First-principles data

Task: estimate the DFT (LDA) result for a neutral Al vacancy in BAlSb2 in R3m (28-atom cell, from the pure elements) (remark: doubtful: it includes the strain energy of another functional's geometry).
Answer: defect formation enthalpy ΔHf 1.18 eV

Task: estimate the DFT (r2SCAN) result for a Pb atom occupying an Ag lattice site (Pb_Ag) (site 5 of 5) in monoclinic Ag-Hg-Sn compound Ag5HgSn2 in Pm (5% Pb).
Answer: a-axis lattice constant 5.806 Å, b-axis lattice constant 4.730 Å, lattice constant c 5.971 Å, average bond length at the dopant site (12 nearest neighbors) 3.251 Å and relative variation of the volume per atom 3.989 %

Task: estimate the DFT-PBEsol result for a (010) slab of monoclinic Ga2Al3P5 (gallium aluminum phosphide) in Cm (7.7 Å film).
Answer: calculated energy gap 1.23 eV

Task: estimate the DFT-PBE result for neutral interstitial O (O_i) in tetragonal Mn3O4 (manganese oxide) in I41/amd (28-atom cell) (remark: not the ground state; doubtful: the moment doesn't fit the electron count, so bands are partly filled on this k-mesh).
Answer: net spin magnetisation per cell 49.83 μ_B and largest local magnetic moment (spin contribution) 3.897 μ_B

Task: estimate the DFT-PBEsol result for trigonal Co-Rh-Al compound CoRhAl in P3m1.
Answer: a-axis lattice constant 2.697 Å, lattice constant c 6.015 Å, ρ_calc 8.277 g/cm^3, avg. NN distance rNN 2.502 Å and min. internuclear distance 2.469 Å

Q: What does HSE06@PBE give for the (110) surface of zinc-blende AlP in F-43m (11.6 Å film)?
A: The CBM depth below vacuum is 4.25 eV.

Q: What does r2SCAN+D3(BJ) give for a freestanding sheet of portlandite CaH2O2 (4 layers)?
A: The CBM depth below vacuum is 0.65 eV.

Task: estimate the DFT (r2SCAN) result for tetragonal MgPb2SeTe2 in I4mm.
Answer: a-axis lattice constant 4.437 Å, lattice constant c 18.55 Å, ρ_calc 7.029 g/cm^3, avg. NN distance rNN 2.947 Å and min. internuclear distance 2.694 Å